First-principles data

LDA gives a (100) slab of AuWTa (space group P4/nmm) (8.2 Å slab) a density of states within about 0.2 eV of the Fermi level of 0.787 states/eV per atom.
r2SCAN predicts that a Sn dopant on a Sb site (Sn_{Sb}) (site 1 of 3) in In7P2As2Sb3 (space group P1) (substituted fraction x = 1/6) has a calculated gap between filled and empty levels of 0.000 eV.
HSE06+D3(BJ) predicts that a Sb dopant on a Se site (Sb_{Se}) in IrPS3Se (space group P-1) (substituted fraction x = 1/6) has a calculated widest gap near the Fermi level of 1.445 eV and a calculated gap between filled and empty levels of 0.000 eV.
r2SCAN gives a C dopant on an As site (C_{As}) in Al3Ga3As2Sb4 (space group Pmm2) (substituted fraction x = 1/8) a lattice constant a of 4.185 Å, a lattice constant b of 12.64 Å, a lattice constant c of 5.946 Å, a mean distance from the doped site to its 4 nearest neighbours of 2.041 Å and a change in volume per atom of -2.650 %.
rVV10 gives Ga6Te5Se (space group Cm) a lowest optical phonon at the zone centre (negative if imaginary) of 39.74 cm⁻¹.
HSE06 predicts that the (100) surface of BaIrGe (space group P4/nmm) (8.4 Å film) (remark: doubtful) has a density of states within about 0.2 eV of the Fermi level of 0.344 states/eV per atom.
HSE06 gives a (100) slab of AlB5N6 (space group C2) (11.9 Å slab) a surface energy of 2.31 J/m².
HSE06 gives a neutral Ca antisite on the Sn site (Ca_{Sn}) in SnAuLaCa (space group F-43m) (32 atoms/cell) a calculated gap between filled and empty levels of 0.000 eV.
r2SCAN gives a (100) slab of Co4Fe5Ge (space group C2/m) (17.2 Å slab) a surface energy of 3.08 J/m².
rVV10 gives a Se dopant on a Te site (Se_{Te}) in PtTe (space group R-3m) (substituted fraction x = 1/26) a density of states within about 0.4 eV of the Fermi level of 0.488 states/eV per atom.
revPBE0 predicts that a Te dopant on an I site (Te_{I}) (site 3 of 3) in Ba4PI5 (space group P-1) (substituted fraction x = 1/15) (remark: doubtful: differences from other cells or methods may come from unequal k-meshes, smearings or other settings) has a largest spin moment on one atom of 0.335 μB.
HISS gives a (010) slab of NiGeP3 (space group Cc) (5.3 Å slab) a work function of 4.69 eV.
r2SCAN+D3(BJ) gives a neutral Se vacancy (site 3 of 3) in W3VS5Se3 (space group P3m1) (36-atom cell, from the pure elements) a formation energy of 2.80 eV.
PBEsol predicts that the (10-10) surface of Rb2NaRhCl6 (space group P-3m1) (6.0 Å film) has a surface energy of 0.11 J/m².
r2SCAN gives a (110) slab of Ni5As2 (space group Ibam) (10.3 Å slab) a mean distance to the nearest neighbour of 2.346 Å, a distance between the film's outermost nuclei of 9.117 Å and a shortest distance between two atoms of 2.301 Å.
HSE06 gives a (010) slab of Cd3LiRbO4 (space group Cm) (5.5 Å slab) a calculated smallest direct gap of 2.082 eV.
LDA predicts that a neutral missing Al atom (v_{Al}) (site 1 of 3) in ordered In0.4Al0.6P (space group Cm) (30-atom cell, μi = μi(pure element)) (remark: doubtful: it includes the strain energy of another functional's geometry) has a formation energy of 4.09 eV.
r2SCAN+SOC gives a (100) slab of Cu4Pt3 (space group I4/mmm) (6.8 Å slab) a work function of 4.72 eV.
r2SCAN predicts that a (100) slab of TcSrO3 (space group C2/m) (6.1 Å slab) has an electron affinity of 2.46 eV.
r2SCAN predicts that the (10-10) surface of SrMgAg2In2 (space group P-3m1) (12.3 Å film) has a work function of 4.15 eV.
PBEsol+DMFT predicts that a neutral Ti interstitial in Mg7TiH16 (space group Fm-3m) (24-atom cell) has a largest lasting moment of a d shell in the paramagnet of 0.670 μB and a largest instantaneous moment of a d shell of 1.706 μB.
r2SCAN predicts that Cu3AgRu2 (space group Amm2) has a volume of 13.4 Å³ per atom.
HSE06 predicts that Ca2MnI6 (space group R-3) has a largest spin moment on one atom of 4.552 μB.
PBEsol predicts that a (11-20) slab of Ga2NiBa (space group R-3m) (8.3 Å slab) has a surface energy of 0.93 J/m².